First-principles data

We ran PBEsol on MnNi₅Al₂ [I4/mmm, no. 139] and found that its ρ is 7.400 g cm⁻³, its mean nearest-neighbour (NN) spacing is 2.452 Å and its Al–neighbour distance averaged over the 12 closest atoms is 2.517 Å.
We ran r2SCAN on SrCaMg₄O₆ [C2/m, no. 12] and found that its ρ is 3.765 g cm⁻³, its mean nearest-neighbour (NN) spacing is 2.101 Å, its unit-cell edge length a is 5.260 Å, its cell length b is 10.49 Å, its lattice parameter c is 5.260 Å and its angle between the a and c axes of the conventional cell is 102.9 deg.
We ran PBEsol on BaSrSnTiO₆ [F4̄3m, no. 216] and found that its ρ is 6.254 g cm⁻³, its mean nearest-neighbour (NN) spacing is 2.144 Å, its unit-cell edge length a is 8.030 Å, its Ba–neighbour distance averaged over the 12 closest atoms is 2.840 Å and its Sr–neighbour distance averaged over the 12 closest atoms is 2.840 Å.
When Ni₃PtSi₄ [Pm, no. 6] is calculated with r2SCAN, the ρ is 7.888 g cm⁻³, the mean nearest-neighbour (NN) spacing is 2.300 Å, the unit-cell edge length a is 5.232 Å, the cell length b is 3.406 Å, the lattice parameter c is 5.712 Å and the angle between the a and c axes of the conventional cell is 90.21 deg.